Simulation summary

transition-state theory on rev-vdW-DF2//r²SCAN+rVV10 gives the reaction RuO4 → RuO4* (in which the surface's Si-N bond parts) at a full inhibitor layer of acetylacetone (enol) (bound by Hacac + NH2* → C5H7O2* + NH3; 3.4 per nm²), less one molecule per cell, on amorphous Si3N4 film surface with NH2 and NH site densities of 4.3 and 4.3 nm⁻², respectively (1.16 nm² cell, gas at 10 Pa) (remark: not checked against measurements; from a constrained structure, not a true saddle; its edge-sharing tetrahedra may be unusually reactive; one patch of a glass that a learned potential made; other bonds change too; the final products' energy is unknown; the slab has a lower form; with estimated vibrations) a log10 of the net turnover frequency in s⁻¹ at 150 °C, neglecting competing reactions of -46.1, a log10 of the net turnover frequency in s⁻¹ at 250 °C, neglecting competing reactions of -37.1 and a log10 of the net turnover frequency in s⁻¹ at 350 °C, neglecting competing reactions of -31.0.
transition-state theory on optB88-vdW//r²SCAN+rVV10 gives the reaction pyrrole → NC4H4* + H* (by N-H scission) on a-HfO2 slab with 6.7 surface OH per nm² (1.19 nm² cell, gas at 10 Pa) (remark: r2SCAN+rVV10 missed its lab check on sticking probabilities; a higher saddle may lie on the way; an approximate top, which may be no true saddle; one patch of a glass that a learned potential made; the product can fall back, so it assumes a further step that takes 1 s; with estimated vibrations) a log10 of the net turnover frequency in s⁻¹ at 150 °C, neglecting competing reactions of -5.4, a log10 of the net turnover frequency in s⁻¹ at 250 °C, neglecting competing reactions of -6.8, a log10 of the net turnover frequency in s⁻¹ at 350 °C, neglecting competing reactions of -7.8 and a log10 of the net turnover frequency in s⁻¹ at 450 °C, neglecting competing reactions of -8.5.
transition-state theory on rev-vdW-DF2//r²SCAN+rVV10 gives the reaction O-[C2H6ClSi]* + MoO2Cl2 → O-MoOCl2(O[C2H6ClSi])* at a full inhibitor layer of dichlorodimethylsilane (bound by SiMe2Cl2 + H* → SiC2H6Cl* + HCl; 3.6 per nm²), less one molecule per cell, on a-Al2O3 slab with 7.2 surface OH per nm² (1.11 nm² cell, gas at 10 Pa) (remark: not checked against measurements; one patch of a glass that a learned potential made; the product can fall back, so it assumes a further step that takes 1 s; the slab has a lower form; with estimated vibrations) a log10 of the net turnover frequency in s⁻¹ at 250 °C, neglecting competing reactions of -6.3, a log10 of the net turnover frequency in s⁻¹ at 400 °C, neglecting competing reactions of -8.0 and a log10 of the net turnover frequency in s⁻¹ at 550 °C, neglecting competing reactions of -9.1.
transition-state theory on HSE06-D3(BJ)//r²SCAN+rVV10 predicts that the reaction Hacac → acac* + H* (by O-H scission, opening one of the surface's Si-O bonds; Hacac = acetylacetone (enol)) on methylated amorphous SiO2 with 2.8 Si-CH3/nm² and 1.4 OH/nm² (model of SiOCH) (1.45 nm² cell, gas at 10 Pa) (remark: r2SCAN+rVV10 missed its lab check on sticking probabilities; a lower path may exist; one patch of a glass that a learned potential made; the slab may have a lower form; with estimated vibrations) has a log10 of the net turnover frequency in s⁻¹ at 150 °C, neglecting competing reactions of -12.5, a log10 of the net turnover frequency in s⁻¹ at 250 °C, neglecting competing reactions of -10.4, a log10 of the net turnover frequency in s⁻¹ at 350 °C, neglecting competing reactions of -8.9 and a log10 of the net turnover frequency in s⁻¹ at 450 °C, neglecting competing reactions of -8.1.
transition-state theory on optB88-vdW//r²SCAN+rVV10 predicts that the reaction Hf(NMe2)4 → Hf(NMe2)3* + NMe2* (Hf(NMe2)4 = tetrakis(dimethylamido)hafnium) at a full inhibitor layer of C6H6 (bound by C6H6 → C6H5* + ½ H2; 2.7 per nm²) on bare (110) face of tungsten (1.48 nm² cell, gas at 10 Pa) (remark: not checked against measurements; from a constrained structure, not a true saddle; the final products' energy is unknown; the inhibitors move aside, over an unknown barrier; with estimated vibrations) has a log10 of the net turnover frequency in s⁻¹ at 150 °C, neglecting competing reactions of -29.9, a log10 of the net turnover frequency in s⁻¹ at 250 °C, neglecting competing reactions of -25.5 and a log10 of the net turnover frequency in s⁻¹ at 350 °C, neglecting competing reactions of -22.5.
transition-state theory on r²SCAN+rVV10 predicts that the reaction [C6H17N2Si]* + Ru(C6H6)(chd) → [C6H17N2Si]Ru(C6H6)* + chd (Ru(C6H6)(chd) = (benzene)(1,3-cyclohexadiene)ruthenium) at a full inhibitor layer of bis(dimethylamino)dimethylsilane (bound by SiMe2(NMe2)2 → SiC6H17N2* + ½ H2; 1.9 per nm²) on bare (0001) face of ruthenium (1.57 nm² cell, gas at 10 Pa) (remark: not checked against measurements; from a constrained structure, not a true saddle; the true top may be higher; with estimated vibrations) has a log10 of the net turnover frequency in s⁻¹ at 150 °C, neglecting competing reactions of -27.2, a log10 of the net turnover frequency in s⁻¹ at 250 °C, neglecting competing reactions of -22.2 and a log10 of the net turnover frequency in s⁻¹ at 350 °C, neglecting competing reactions of -18.8.